Calculated properties

ZnHgGeSe4 in I-4, No. 82 by r2SCAN with spin-orbit coupling => spin-orbit split-off energy ΔSO (r2SCAN) 0.336 eV, r2SCAN spin splitting at the valence band maximum 0.000 meV, r2SCAN Rashba coefficient αR at the valence band maximum 0.08 eV Å, r2SCAN spin splitting at the conduction band minimum 0.000 meV, αR (CBM, r2SCAN) 0.15 eV Å
Nowotny–Juza lithium zinc nitride by r2SCAN with spin-orbit coupling => spin-orbit split-off energy ΔSO (r2SCAN) 0.022 eV, r2SCAN spin splitting at the valence band maximum 0.000 meV, r2SCAN Rashba coefficient αR at the valence band maximum 0.00 eV Å, r2SCAN spin splitting at the conduction band minimum 0.000 meV, αR (CBM, r2SCAN) 0.00 eV Å